When N4Rb2TiW (I-4) (under biaxial strain of +1% in the (001) plane) is calculated with r2SCAN, the effective mass of electrons is 0.57 m0.
When ordered Hf0.5Ti0.5As0.5Sb0.5 (P3m1) (P3m1 ordered phase, 12% dissimilar pairs) is calculated with PET-OMAD-S (machine-learned potential), the atomic volume is 20.1 Å^3/atom.
When Cl5K2MoO (I4mm) (uniaxial strain ε = -2% along [100]) is calculated with r2SCAN, the magnetic moment is 0.11 μB/atom.
We ran PET-MAD-S 1.6 (machine-learned potential) on Ag2As2CaLi2 (R-3m) and found that its isotropic shear modulus μ (Hill approximation) is 28.13 GPa, its Hill-averaged Young's modulus is 71.10 GPa, its elastic stiffness c11 is 118.0 GPa, its elastic stiffness c12 is 51.47 GPa, its elastic stiffness c13 is 11.74 GPa and its elastic stiffness c33 is 83.97 GPa.
We ran r2SCAN on CdGeBi2 (I-42d) (on the lattice of HgGeBi2) and found that its average DOS within approximately ±0.2 eV of the Fermi level is 0.074 states/eV per atom.
We ran r2SCAN on CaCrRh2 (P4/mmm) (at 3 GPa) and found that its magnetic moment is 0.66 μB/atom.
We ran r2SCAN on Br3CsTa (P6_3/mmc) (at the lattice parameters of CsTaCl3) (remark: doubtful: the k-mesh, or the interpolation on it, may be too coarse) and found that its average DOS within approximately ±0.2 eV of the Fermi level is 0.284 states/eV per atom.
When CaNiSi2 (P6_3/mmc) is calculated with PET-OMat-S (machine-learned potential), the frequency of the lowest Γ-point optical mode (negative values denote imaginary frequencies) is 73.37 cm^-1.
We ran PBEsol on BFe2Ta (Cmcm) and found that its average DOS within approximately ±0.4 eV of the Fermi level is 0.719 states/eV per atom, its spin polarisation in the vicinity of the Fermi level is -16.98 %, its isotropic shear modulus μ (Hill approximation) is 156.1 GPa, its Hill-averaged Young's modulus is 392.1 GPa, its Γ-point frequency of the computational cell's topmost phonon branch is 623.9 cm^-1 and its highest spin magnetic moment among all atomic sites is 1.292 Bohr magnetons.
We ran PBEsol on CuRu4Ta3 (Pmmm) (uniaxial strain ε = +2% along [001]) and found that its average DOS within approximately ±0.2 eV of the Fermi level is 0.362 states/eV per atom, its E(ε) − E(0) is 4.053 meV atom⁻¹ and its applied uniaxial stress (σ > 0 for tension) is 4.588 GPa.
We ran r²SCAN+rVV10 on BaRhO6I (P312) (at 15 GPa) and found that its calculated band gap is 2.39 eV.
We ran PBEsol on NiPt5Zn4 (P4/mmm) (remark: without LO-TO splitting) and found that its highest Γ-point phonon frequency is 237 cm^-1.